With RPBE, we obtain for Cd4SSeTe2 [Pm] (+2.4% biaxial strain in the (001) plane) a volume of 34.0 Å^3/atom.

Calculations on ordered In0.25Ga0.75As0.5Sb0.5 [#38] (+3% biaxial strain parallel to (010)) with GGA-PBE yield a volume of 29.6 Å^3/atom.